Calculated properties

r²SCAN predicts that an O dangling bond (backed by one Si) with added CH3 near the interface of SiO2 on Si0.75Ge0.25(001) strained to Si (5.4 Å deep in a-SiO2, measured from interface 1) (remark: one site in one model; shallow levels aren't counted; a lower structure may be missing) has a stable charge state q for EF anywhere in the Si0.75Ge0.25 band gap of 0.00 e.